First-principles data

At the rev-vdW-DF2 level, a nanosheet of cadmium bromide (2L, θ = 180°, Br atop Br) shows a theoretical energy band gap of 2.96 eV.

At the DFT-HSE06 level, CuPt-ordered GaAlAs<sub>2</sub> shows a theoretical energy band gap of 1.49 eV.

At the DFT-PBE level, BST50 [No. 123] (1/1 superlattice) shows a theoretical energy band gap of 1.79 eV. Experiment gives Ba0.5Sr0.5TiO3 (alloy, Pm-3m) an optical gap of 3.05 eV (film, spin-coated at 5500 rpm on Si, annealed at 850 C, Tauc plot from reflectance).

At the HSEsol level, CsSc2CAs [P4mm] shows a theoretical energy band gap of 1.60 eV.

According to DFT-PBE, WTiO<sub>4</sub> [No. 65] has a theoretical energy band gap of 0.00 eV.

According to HSE06@PBE, ZrSnGeSiO<sub>8</sub> [No. 6] (1/1 superlattice) has a theoretical energy band gap of 3.75 eV.

At the DFT-r2SCAN level, WVO<sub>4</sub> [No. 30] shows a theoretical energy band gap of 0.00 eV.

According to DFT-r2SCAN, Ba<sub>2</sub>TaSnO<sub>6</sub> [No. 123] has a theoretical energy band gap of 0.00 eV.

According to DFT-HSE06, a nanosheet of indium monotelluride (bilayer, one layer rotated by 180°, Te at the hollow site) has a theoretical energy band gap of 1.59 eV.

At the HSE03 level, In<sub>2</sub>AlGaP<sub>2</sub>As<sub>2</sub> [No. 1] (2/2 superlattice) shows a theoretical energy band gap of 0.99 eV.

At the DFT-PBEsol level, Pt<sub>2</sub>NiPdSi<sub>2</sub> [No. 115] (1/1 superlattice) shows a theoretical energy band gap of 0.00 eV.

According to HSE06@PBE, Y<sub>2</sub>TaNbO<sub>8</sub> [No. 3] (1/1 superlattice) has a theoretical energy band gap of 5.56 eV.

According to DFT-HSE06, a nanosheet of Bi<sub>2</sub>Te<sub>2</sub>Se (bilayer, 0° twist, Te atop Bi) has a theoretical energy band gap of 0.97 eV.

At the DFT-HSE06 level, a sheet of WSSe (two layers, parallel, S over Se) shows a theoretical energy band gap of 1.70 eV.

At the BLYP level, FeCoPtNi [Pmmm] shows a theoretical energy band gap of 0.00 eV.

According to revTPSS, a nanosheet of MoSeTe (bilayer, 0° twist, Se atop Te) has a theoretical energy band gap of 0.78 eV.